First-principles data

Calculations on hafnium substituting for aluminum in ordered AlSb0.5As0.5 (P-4m2) (atomically ordered alloy) with r²SCAN+rVV10 yield a Bader charge of the Hf atom (defect charge +1) of 1.73 e.